Computed values

Q: What does DFT-PBEsol give for CrMnFeNi₅ (Immm, #71) (remark: doubtful)?
A: The V/N is 10.8 Å^3/atom.

Task: estimate the DFT-r2SCAN result for a (100)-oriented surface of ScAuAg (P4/nmm, #129) (5.3 Å thick).
Answer: electron work function 3.83 eV

Task: estimate the WC result for Cs3Bi2 (C2/c).
Answer: average DOS within approximately ±0.4 eV of the Fermi level 0.883 states/eV per atom

Task: estimate the EAM (force field) result for a (101̄1)-oriented surface of Zr₆Fe₇ (R3̄m, #166) (12.7 Å thick).
Answer: surface energy σ 2.58 J/m2

Task: estimate the DFT-HSE06 result for a (100)-oriented surface of PtGaS (P2₁, #4) (11.0 Å thick).
Answer: ionization potential (IP) 5.39 eV

Task: estimate the DFT-r2SCAN result for a (112̄0) surface slab of BaZnGe (≈9 Å thick, Ba → Sr substitution at the outermost Ba sites).
Answer: ionization potential (IP) 3.64 eV

Task: estimate the DFT-r2SCAN result for MgSc₂Au (P4/mmm, #123).
Answer: unit-cell parameter a 4.768 angstrom and lattice parameter c 3.580 angstrom

Task: estimate the r²SCAN+D3(BJ)-ATM result for a neutral Pt interstitial in Y3Pt12Ga (P4/mmm) (32-atom cell, from the pure elements).
Answer: formation enthalpy 3.63 eV

Task: estimate the DFT-HSE06 result for a neutral In-on-Au antisite (next to 6 Au, 1 In, 3 Mg and 4 Sc) in MgSc₂Au₄In (R3̄m, #166) (32 atoms/cell).
Answer: average DOS within approximately ±0.4 eV of the Fermi level 0.379 states/eV per atom

Q: What does DFT-r2SCAN give for a neutral Te-on-Ga antisite (next to 1 In, 1 Se and 2 Te) in a sheet of In6Ga2TeSe7 (32-atom cell, from the pure elements)?
A: The formation enthalpy is 2.18 eV.

Q: What does PBEsol+D3(BJ) give for a Sn-on-Sb substitution in BaCuSb (P6₃/mmc, #194) (sublattice concentration 1/8) (remark: doubtful)?
A: The net μ_spin per cell is 0.307 μ_B and the largest on-site spin moment is 0.064 μ_B.

Task: estimate the DFT (LDA) result for Ag₂Cu₂In (R3̄m, #166) (remark: doubtful: it includes the strain energy of another functional's geometry).
Answer: formation enthalpy 0.21 eV/atom